MgZnO2 in P3m1, (11-20) surface, 8.2 Å film by PBEsol+D3(BJ) -> ionization potential 5.6 eV
In5P3Sb2 in Imm2, (100) surface, 4.3 Å film by r2SCAN+D3(BJ) (remark: doubtful: it includes the strain energy of another functional's geometry) -> surface energy 0.6 J/m²
yttrium scandium indium nitride YScIn2N4 in R3m by DFT-PBEsol -> lattice parameter a 3.313 Å, c 31.92 Å
cesium rubidium calcium arsenide Cs4RbCa2As3 in I4/mmm by DFT-PBE (remark: doubtful: the gap is so narrow that the bands may be inverted) -> me* 0.18 mₑ
indium aluminum phosphide In2AlP3 in I-4m2, (100)-oriented surface, slab thickness = 8.1 Å by DFT-PBEsol -> calculated direct gap Eg,dir 1.553 eV
(001)-oriented ordered TiGe0.5Si1.5 surface in P2/c, slab thickness = 8.6 Å by RPBE -> work function φ 3.7 eV
calcium copper phosphide CaCuP in P6_3/mmc, magnesium-on-copper substitution, 1 in every 8 substituted by DFT (LDA) (remark: doubtful: it includes the strain energy of another functional's geometry) -> energy of substitution 1.2 eV
zinc aluminum gallium oxide Zn6Al3GaO12 in Pm by WC (remark: doubtful: it includes the strain energy of another functional's geometry) -> E_form -2.0 eV/atom